Calculated properties

monoclinic HfO₂, Mn at the Hf position, net spin 4 μB at charge +1 and 3 μB at charge 0
functional: HSE06 hybrid DFT
remark: the spin is unsure; such energies were too low in their lab check
vertical photoluminescence energy for electron capture at charge +1: 3.99 eV